Calculated properties

Compound & System & Functional & Remark & Hf-O bond length (min) [Å] & Longest Hf-O bond distance [Å] & Hafnium–nitrogen bond distance to the adsorbate [Å] \\
\hline
amorphous HfO$_{2}$ with 6.7 OH groups/nm² & surface Hf atom (bonded to 6 O, and to N of the adsorbate; 3.2 Å below the adsorbate-free surface's top heavy atom) beside intact adsorbed NEt3, coverage 0.84 per nm² & r²SCAN+rVV10 & one small patch, and a learned potential made the glass & 2.01 & 2.29 & 2.78 \\